DFT results

PBEsol+U gives ordered Hg0.75Zn0.25S0.5Se0.5 (Pmm2, No. 25) a calculated electronic gap between occupied and empty levels of 0.000 eV.
MVS gives the (100) surface of BaPtAuBi2 (P21/m) (10.0 Å film) a work function of 3.69 eV.